Calculated properties

RbSbSeS in P-1 by r2SCAN+rVV10 → distance to the next valence band 0.23 eV
CaSn2O4 in Imma by DFT (r2SCAN) → distance to the next valence band 0.65 eV